Calculated properties

crystal	space group	case	method	result
lanthanum copper zinc germanide La2CuZn4Ge3	P-4m2	-	r²SCAN	interband part of Im ε(ω) at a photon energy of 3 eV 19; interband part of Im ε(ω) at a photon energy of 5 eV 8.4
Hf5Ru4Ir	P4/mmm	99Ru Mössbauer spectrum	r²SCAN	mean IS (vs. metallic Ru) -0.11 mm/s